First-principles data

With DFT (r2SCAN), we obtain for the fcc Cu(111)/hcp Ru(0001)/fcc Cu(111) junction with 2 atomic layers of Ru (listed from the bottom up, coherent, strained by up to 6.5%, close-packed rows parallel, the two leads aligned) (remark: an idealized interface; a layer is distorted or partly rebuilt) an interlayer spacing (between the Ru and the upper Cu) of 2.32 Å and a shortest Ru-Cu distance (between the Ru and the upper Cu) of 2.55 Å.
With DFT (r2SCAN), we obtain for the bcc Mo(110) / 4 atomic planes of fcc Rh(111) / bcc Mo(110) junction (stacking sequence from the bottom, 5:6:5 surface-cell match, coherency strain at most 2.8%, relative azimuthal rotation of close-packed rows between neighbours 19° then 19°) (remark: an idealized interface) an interlayer spacing (between the lower Mo and the Rh) of 2.26 Å and a shortest Mo-Rh distance (between the lower Mo and the Rh) of 2.44 Å.
With DFT (r2SCAN), we obtain for the bcc Mo(110) / Mo-terminated A15 Mo3Al(001) junction (lowest layer listed first, 14 and 4 surface cells matched, strain within 2.3%, close-packed rows parallel) (remark: an idealized interface; a lower structure may exist) an interlayer spacing (between the lower Mo and the upper Mo3Al) of 0.45 Å, a shortest Mo-Al distance (between the lower Mo and the upper Mo3Al) of 2.51 Å and a shortest Mo-Mo distance (between the lower Mo and the upper Mo3Al) of 2.69 Å.
Calculations on the fcc Cu(001) / Al-terminated CsCl-type RuAl(001) junction (listed from the bottom up, matched at 13:10 surface cells, strained by up to 1.7%, each crystal's close-packed rows turned from the last one's by 15°) with DFT (r2SCAN) (remark: an idealized interface) yield an interlayer spacing (between the lower Cu and the upper RuAl) of 1.85 Å, a shortest Cu-Al distance (between the lower Cu and the upper RuAl) of 2.40 Å and a shortest Cu-Ru distance (between the lower Cu and the upper RuAl) of 2.98 Å.
Calculations on the hcp Ru(0001) / Si-terminated fluorite NiSi2(111) junction (from bottom to top, interface supercell of 13:7 surface cells, strain no more than 1.7%, close-packed rows 5° off those of the crystal before) with DFT (r2SCAN) (remark: an idealized interface) yield an interlayer spacing (between the lower Ru and the upper NiSi2) of 1.89 Å, a shortest Ru-Si distance (between the lower Ru and the upper NiSi2) of 2.26 Å and a shortest Ru-Ni distance (between the lower Ru and the upper NiSi2) of 2.77 Å.
Calculations on the hcp Ru(0001) / 3 atomic planes of O-terminated rutile RuO2(100) / hcp Ru(0001) junction (stack given from the bottom up, 12/5/12 in-plane cell matching, maximum strain 3%, parallel close-packed rows) with DFT (r2SCAN) (remark: an idealized interface; a layer is distorted or partly rebuilt; a lower structure may exist) yield an interlayer spacing (between the RuO2 and the upper Ru) of 1.30 Å, a shortest O-Ru distance (between the RuO2 and the upper Ru) of 1.94 Å and a shortest Ru-Ru distance (between the RuO2 and the upper Ru) of 2.63 Å.
Calculations on the bcc W(110) / one sheet of graphene / fcc Cu(111) junction (stacking order bottom→top, 7:9:9 surface-cell matching, strains up to 2.6%, each layer's close-packed direction rotated by 6°, then 0°, relative to the one beneath, sheet aligned by its zigzag rows) with r2SCAN+rVV10 (remark: an idealized interface) yield an interlayer spacing (between the graphene and the upper Cu) of 2.86 Å and a shortest C-Cu distance (between the graphene and the upper Cu) of 2.19 Å.
Calculations on the N-terminated rock-salt TaN(111) / bcc Mo(110) junction (from bottom to top, interface supercell of 5:6 surface cells, strain no more than 0.7%, close-packed rows 19° off those of the crystal before) with DFT (r2SCAN) (remark: an idealized interface) yield an interlayer spacing (between the lower TaN and the upper Mo) of 1.74 Å, a shortest N-Mo distance (between the lower TaN and the upper Mo) of 2.06 Å and a shortest Ta-Mo distance (between the lower TaN and the upper Mo) of 2.73 Å.
Calculations on the Al-terminated θ-CuAl2(110) / one sheet of h-BN / Al-terminated θ-CuAl2(110) junction (listed from the bottom up, matched at 1:4:1 surface cells, strained by up to 2.2%, each crystal's close-packed rows turned from the last one's by 28° then 28°, taking the sheet's zigzag rows) with r2SCAN+rVV10 (remark: an idealized interface) yield an interlayer spacing (between the h-BN and the upper CuAl2) of 3.10 Å, a shortest B-Al distance (between the h-BN and the upper CuAl2) of 3.41 Å, a shortest B-Cu distance (between the h-BN and the upper CuAl2) of 3.80 Å, a shortest N-Al distance (between the h-BN and the upper CuAl2) of 3.04 Å and a shortest N-Cu distance (between the h-BN and the upper CuAl2) of 3.55 Å.
With DFT (r2SCAN), we obtain for the fcc Cu(111) / 2 atomic planes of bcc Ta(110) / fcc Cu(111) junction (listed from the bottom up, matched at 14:10:14 surface cells, strained by up to 2.1%, each crystal's close-packed rows turned from the last one's by 9° then 9°, the two leads twinned) (remark: an idealized interface) an interlayer spacing (between the Ta and the upper Cu) of 2.32 Å and a shortest Ta-Cu distance (between the Ta and the upper Cu) of 2.53 Å.
With DFT (r2SCAN), we obtain for the C54 TiSi2(001) / 4 atomic planes of W2N (fcc metal with ordered N in half of its octahedral holes)(001) / C54 TiSi2(001) junction (in bottom-up order, commensurate supercell of 7:8:7 surface cells, at most 2.5% strain, close-packed directions of adjacent crystals misoriented by 14° then 14°, a shortest and c longest) (remark: an idealized interface; a layer is distorted or partly rebuilt) an interlayer spacing (between the lower TiSi2 and the W2N) of 2.25 Å, a shortest Si-N distance (between the lower TiSi2 and the W2N) of 2.99 Å, a shortest Si-W distance (between the lower TiSi2 and the W2N) of 2.43 Å, a shortest Ti-N distance (between the lower TiSi2 and the W2N) of 2.22 Å and a shortest Ti-W distance (between the lower TiSi2 and the W2N) of 2.61 Å.
With DFT (r2SCAN), we obtain for the fcc Cu(111) / 4 atomic planes of W2N (fcc metal with ordered N in half of its octahedral holes)(001) / fcc Cu(111) junction (layers given from bottom to top, coincidence supercell of 10:3:10 surface cells, strain ≤ 1.4%, close-packed directions rotated by 14° then 14° from one crystal to the next, leads in twin orientation) (remark: an idealized interface) an interlayer spacing (between the W2N and the upper Cu) of 2.32 Å, a shortest N-Cu distance (between the W2N and the upper Cu) of 2.55 Å and a shortest W-Cu distance (between the W2N and the upper Cu) of 2.61 Å.
With DFT (r2SCAN), we obtain for the Al-terminated θ-CuAl2(110) / 4 atomic planes of W2N (fcc metal with ordered N in half of its octahedral holes)(001) / Al-terminated θ-CuAl2(110) junction (listed from the bottom up, matched at 5:6:5 surface cells, strained by up to 3.7%, each crystal's close-packed rows turned from the last one's by 16° then 16°) (remark: an idealized interface; a lower structure may exist) an interlayer spacing (between the W2N and the upper CuAl2) of 1.88 Å, a shortest N-Al distance (between the W2N and the upper CuAl2) of 2.06 Å, a shortest N-Cu distance (between the W2N and the upper CuAl2) of 2.93 Å, a shortest W-Al distance (between the W2N and the upper CuAl2) of 2.56 Å and a shortest W-Cu distance (between the W2N and the upper CuAl2) of 2.54 Å.
With DFT (r2SCAN), we obtain for the C54 TiSi2(001) / rock-salt TiN(001) junction (listed from the bottom up, matched at 7:15 surface cells, strained by up to 1.5%, each crystal's close-packed rows turned from the last one's by 2°, with a the shortest axis and c the longest) (remark: an idealized interface; a lower structure may exist) an interlayer spacing (between the lower TiSi2 and the upper TiN) of 2.49 Å, a shortest Si-N distance (between the lower TiSi2 and the upper TiN) of 2.72 Å, a shortest Si-Ti distance (between the lower TiSi2 and the upper TiN) of 2.60 Å, a shortest Ti-N distance (between the lower TiSi2 and the upper TiN) of 2.01 Å and a shortest Ti-Ti distance (between the lower TiSi2 and the upper TiN) of 2.78 Å.
Calculations on the bcc Mo(110)/4-atomic-layer hcp Ru(0001)/bcc Mo(110) sandwich (stacking sequence from the bottom, 14:15:14 surface-cell match, coherency strain at most 1.8%, relative azimuthal rotation of close-packed rows between neighbours 11° then 11°) with DFT (r2SCAN) (remark: an idealized interface) yield an interlayer spacing (between the lower Mo and the Ru) of 2.27 Å and a shortest Mo-Ru distance (between the lower Mo and the Ru) of 2.43 Å.
With DFT (r2SCAN), we obtain for the fcc Rh(111) / 4 atomic planes of CsCl-type RuAl(110) / fcc Rh(111) junction (layer sequence from the bottom, lattice-matched with 10:5:10 surface cells, maximum strain of 3.2%, close-packed rows unrotated, leads aligned with each other) (remark: an idealized interface) an interlayer spacing (between the lower Rh and the RuAl) of 2.19 Å, a shortest Rh-Al distance (between the lower Rh and the RuAl) of 2.54 Å and a shortest Rh-Ru distance (between the lower Rh and the RuAl) of 2.55 Å.